Calculated properties

compound & space group & case & method & remark & result \\
\hline
ordered Ge0.8Sn0.2 & C2/m, #12 & - & PBE & - & computed bandgap 0.0 eV \\
L12 Fe3Ga & - & - & PBEsol & - & D(E) averaged from about 0.2 eV below to about 0.2 eV above E_F 0.517 states/eV per atom; average Fermi velocity 2.614 10⁵ m/s; spin polarization near E_F -10.69 %; Voigt–Reuss–Hill shear modulus 65.79 GPa; VRH-averaged elastic modulus E 176.9 GPa; single-crystal elastic constant C11 217.1 GPa \\
Fe2BiAsO6 & R3, #146 & spin-restricted & SCAN & - & D(E) averaged from about 0.2 eV below to about 0.2 eV above E_F 0.586 states/eV per atom \\
H2TaSbS6 & R3 & - & SevenNet-l3i5 (machine-learned potential) & doubtful: it includes the strain energy of another functional's geometry & formation energy per atom -0.1 eV atom⁻¹ \\